Simulation summary

half-Heusler ZrCoSb [F-43m, No. 216], same cell size and shape as ZrCoBi by DFT-r2SCAN -> largest single-site spin moment (m_max) 0.000 μB
C1 N1 Nb2 Si2 [P4mm, No. 99] by PET-MAD-S 1.6 (machine-learned potential) -> isotropic shear modulus μ (Hill approximation) 95.80 GPa, E_Hill 251.4 GPa, elastic stiffness constant C11 349.6 GPa, elastic stiffness constant C12 193.1 GPa, elastic stiffness constant C13 149.8 GPa, elastic stiffness constant C33 327.0 GPa